{"compound": "CuSb", "space_group": "P63/mmc", "method": "r2SCAN meta-GGA", "formation energy from the elements [eV/atom]": 0.04}
{"compound": "Cs16Ag7Nd8VBr48", "space_group": "I4/mmm", "method": "HSEsol", "remark": "4f levels left out", "calculated electronic band gap [eV]": 0.96}
{"compound": "Cr3MnAl2", "space_group": "P4mm", "method": "r2SCAN meta-GGA", "elongation of the Wulff polyhedron": 1.02, "Wulff shape flatness": 1, "area fraction of the dominant facet family in the Wulff shape [%]": 37, "⟨γ⟩_Wulff [J m-2]": 1.82, "formation energy of a 5 nm nanoparticle [eV/atom]": 0.052, "sphericity of the equilibrium crystal shape": 0.93}
{"compound": "NdRh3Sb2", "space_group": "C2/m", "system": "(001) surface", "method": "r2SCAN meta-GGA", "surface energy γ [J m-2]": 1.37}
{"compound": "SrGeSe2", "space_group": "P2_1/c", "method": "the study of doping limits (r²SCAN, against HSE06's band edges)", "p-type dopability limit above the valence band edge [eV]": -0.04, "n-type doping limit below the conduction band minimum [eV]": 0.67, "lower of the n-type and p-type doping limits [eV]": -0.04}
{"compound": "La8MnIr24Ga15", "space_group": "Cmm2", "system": "no spin", "method": "r2SCAN meta-GGA", "calculated electronic band gap [eV]": 0.00}
{"compound": "Y2CoNi5(0001) surface", "space_group": "R3m", "method": "r2SCAN meta-GGA", "surface energy γ [J m-2]": 1.57}
{"compound": "AgCuZnSnTe4(121) surface", "space_group": "I-4", "method": "r²SCAN+rVV10", "surface energy γ [J m-2]": 0.48}